Crystal & Symmetry & Case & Theory & Result \\
\hline
BeLiVO$_4$ & I$\bar{4}$ & - & LDA & softest optical mode frequency at q = 0 (negative if unstable) 223.9 cm⁻¹; orientationally averaged electronic relative permittivity ε$_r$,∞ 3.618; static refractive index n(0) averaged over directions 1.902; birefringence Δn (n$_e$ − n$_o$) -0.016 \\
NbZnI$_4$ & C2/m & - & HSE06+D3(BJ) & softest optical mode frequency at q = 0 (negative if unstable) 60.27 cm⁻¹ \\
Al4PAsSb2 & R3m & +1.2% shear strain between [1-100] and [11-20] & r2SCAN & softest optical mode frequency at q = 0 (negative if unstable) 47.13 cm⁻¹ \\
CoSb2 & I4/mcm & - & MACE-MPA-0 (machine-learned potential) & softest optical mode frequency at q = 0 (negative if unstable) 62.29 cm⁻¹ \\